Calculated properties

crystal & symmetry & case & theory & result \\
\hline
Ga3Ta & I4/mmm & - & DFT (PBEsol) & in-plane ρλ product 40.48 10⁻¹⁶ Ω m²; ρλ product along [001] 32.57 10⁻¹⁶ Ω m² \\
MoWCSi & P3m1 & - & DFT (PBEsol) & in-plane ρλ product 19.09 10⁻¹⁶ Ω m²; ρλ product along [001] 11.25 10⁻¹⁶ Ω m² \\
PbTaSe2 & P-6m2 & at 3 GPa & DFT (PBEsol) & in-plane ρλ product 13.43 10⁻¹⁶ Ω m²; ρλ product along [001] 53.97 10⁻¹⁶ Ω m² \\
NbRh & P4/mmm & - & DFT (PBEsol) & in-plane ρλ product 5.694 10⁻¹⁶ Ω m²; ρλ product along [001] 5.519 10⁻¹⁶ Ω m² \\
nickeline (nickel arsenide) & - & at 5 GPa & DFT (PBE) & in-plane ρλ product 8.467 10⁻¹⁶ Ω m²; ρλ product along [001] 7.886 10⁻¹⁶ Ω m² \\
hcp lutetium & - & - & DFT (PBEsol) & in-plane ρλ product 13.36 10⁻¹⁶ Ω m²; ρλ product along [001] 5.861 10⁻¹⁶ Ω m² \\
Pt2NiRu & P4/mmm & - & DFT (PBEsol) & in-plane ρλ product 4.518 10⁻¹⁶ Ω m²; ρλ product along [001] 5.020 10⁻¹⁶ Ω m² \\
hcp silver & - & relaxed from hcp & DFT (PBE) & in-plane ρλ product 8.424 10⁻¹⁶ Ω m²; ρλ product along [001] 9.056 10⁻¹⁶ Ω m²; total energy with respect to the face-centered cubic phase 4.25 meV/atom \\